Formula; Symmetry; Functional; Result
Li2IrCuH6; P-3m1; HSE06; "calculated direct gap E_g^dir 2.91 eV; calculated electronic band gap E_g with SOC included 2.19 eV; calculated lowest direct bandgap including spin-orbit interaction 2.94 eV"
Na6AtBr5; C2/m; r2SCAN+rVV10; "calculated direct gap E_g^dir 4.15 eV; calculated electronic band gap E_g with SOC included 3.57 eV; calculated lowest direct bandgap including spin-orbit interaction 3.57 eV"
TiMnIrSi; F-43m; HSE06; "calculated direct gap E_g^dir 1.91 eV; calculated electronic band gap E_g with SOC included 1.25 eV; calculated lowest direct bandgap including spin-orbit interaction 1.86 eV"
Ba3Ce2(CO3)5F2; C2/m; HSE06; calculated direct gap E_g^dir 4.71 eV